Rh4Zn3Ge in P4/mmm, element: Zn / PBEsol, harmonic / minimum PBEsol ω$_{opt}$ at Γ (< 0 if imaginary): 105 cm^-1 / highest Γ-point phonon frequency without LO-TO splitting (PBEsol): 265 cm^-1 / PBEsol frequency of the softest cell-doubling mode (negative values denote imaginary modes): 79 cm^-1 / most negative imaginary-mode wavenumber calculated with the PBEsol functional (0 if none): 0 cm^-1 / maximum phonon frequency (PBEsol): 267 cm^-1 / ⟨ω$_{ph}$⟩ from PBEsol: 173 cm^-1
N$_{5}$Sc$_{4}$Ti in C2/m, no. 12 / phonons alone in PBEsol, at 300 K / electron MFP at 300 K: 13.6 nm
defect chalcopyrite Ga$_{2}$MnS$_{4}$, temperature: 300, mass of: Mn, mass: 200.6 / Boltzmann equation in r²SCAN, with Mn's mass set to 200.6 / average phonon linewidth-to-frequency ratio at 300 K from the r2SCAN Boltzmann transport equation with the mass of one element modified: 0.87 % / off-diagonal share of the phonon thermal conductivity at 300 K from r2SCAN Boltzmann transport with one atomic species assigned a different mass: 0.64 % / 4-phonon to total scattering rate ratio τ$_{4ph}$⁻¹/τ$_{tot}$⁻¹ for heat-carrying modes with one element's mass rescaled (phonon BTE, r2SCAN, 300 K): 9.3 % / mean free path above which phonons carry half of the heat at 300 K (Boltzmann transport equation, r²SCAN, altered mass for one element): 145.3 nm
O$_{8}$S$_{2}$Zr in Pnma, no. 62 / HSE / theoretical bandgap energy: 5.52 eV